Simulation summary

We ran r2SCAN on YAu2Zn9 [I41/amd] and found that its R at λ = 450 nm is 64 %, its R at λ = 550 nm is 63 %, its R at λ = 633 nm is 64 % and its R at λ = 650 nm is 64 %.